First-principles data

AM05 run on FeCoNi2 (R-3m, #166) finished: energy of formation = 0.01 eV/atom
DFT (LDA) run on Mg4Zn3O7 (R-3m, #166), under uniaxial strain of +0.75% in the [0001] direction finished: mean electron mass = 0.28 m_e
PET-OMat-S (machine-learned potential) run on NaBiPI (R3m, #160) finished: shear modulus (Hill average) = 15.83 GPa, Young's modulus (Hill average) = 40.21 GPa, elastic constant C11 = 57.44 GPa, elastic constant C12 = 19.09 GPa, elastic constant C13 = 17.39 GPa, elastic constant C33 = 42.65 GPa
MACE-MPA-0 (machine-learned potential) run on Mg2Mn3AlSe8 (R-3m, #166), (11-20) in-plane biaxial strain of -1% finished: volume = 22.8 Å³/atom